First-principles data

PBEsol predicts that HfVSiGe (Cm, monoclinic) has a mean distance from the V site to its 12 nearest neighbours of 2.749 Å.